Within r²SCAN, FeCo₅ (space group Cmmm, orthorhombic) is found to have a site magnetic moment (max.) of 2.95 μB, a μ_0M_s of 2.10 T, an unsigned degree of spin polarisation at EF of 55 % and a ferromagnetic stabilization energy relative to the lowest competing magnetic order of 153 meV per magnetic atom.